DFT results

α-cristobalite SiO<sub>2</sub>(101) with a single-silanol density of 4.9 nm⁻², band of the bend of OH bonded to Si (mixed with the Si-O stretch of OH bonded to Si; motion of the slab's own bonds; the higher in wavenumber of 2 such; 2 modes per cell) at the reacting site after the step O-SiMe3* + AlCl3 → O-AlCl2* + SiMe3Cl (earlier: SiMe3(NMe2) binds at O-H and loses NMe2 as HNMe2), cell area 1.6 nm²; r2SCAN+rVV10 (remark: not checked against measurements; the product may have lower forms); out-of-plane IR intensity per cell 11 km/mol